Compound & Space group & Method & Result \\
\hline
Zr3Co4Ge4 & Immm & PET-OMat-S (machine-learned potential) & lowest optical-branch frequency at the BZ center (negative for an imaginary mode) 61.71 cm-1 \\
Mg$_{2}$CdZnSe$_{4}$ & P-4m2, No. 115 & r2SCAN meta-GGA & volumetric mass density 4.333 g/cc; mean nearest-neighbour distance 2.545 angstrom; a 4.182 angstrom; c-axis length 11.88 angstrom; mean distance between the selenium site and the 4 closest atoms 2.566 angstrom \\